Calculated properties

bismuth manganite [Cc]; r2SCAN+U; average atomic basin volume of bismuth from Bader analysis: 17.7 Å3; average atomic basin volume of manganese from Bader analysis: 7.8 Å3; average atomic basin volume of oxygen from Bader analysis: 12.2 Å3
Y4Bi3P [Cmmm]; r2SCAN+rVV10; ε2 at 0.5 eV excluding the intraband (Drude) term: 6.7; ε2 at 0.75 eV excluding the intraband (Drude) term: 3.6; ε2 at 1 eV excluding the intraband (Drude) term: 12; ε2 at 1.25 eV excluding the intraband (Drude) term: 15; ε2 at 1.5 eV excluding the intraband (Drude) term: 13; ε2 at 2 eV excluding the intraband (Drude) term: 11
zinc uranate [Cmmm]; r2SCAN; hull distance: 0.0 meV/atom; cohesive energy: 5.76 eV atom⁻¹; ρ: 8.13 g/cm³; formation enthalpy with spin-orbit coupling: -2.746 eV atom⁻¹
ordered K0.5Na0.5PbF3 [P21/c]; r2SCAN; formation enthalpy: -2.69 eV atom⁻¹
ordered TiNi2Ga0.5Al0.5 [P4/mmm]; r2SCAN; ρ × λ (worst axis): 9.67 ×10⁻¹⁶ Ω m²
LaYRh2B2N2 [P4mm]; r2SCAN; ε2 at 3 eV excluding the intraband (Drude) term: 11; ε2 at 5 eV excluding the intraband (Drude) term: 7.0
C14H10CdN6S2 [P-1]; r2SCAN+rVV10; average Bader charge of Cd: 1.27 e; average Bader charge of C: 0.33 e; average Bader charge of N: -1.18 e; average Bader charge of H: 0.10 e; average Bader charge of S: 0.13 e
Ir2ZnAl8 [C2/m]; r2SCAN; ε2 at 3 eV excluding the intraband (Drude) term: 23; ε2 at 5 eV excluding the intraband (Drude) term: 9.6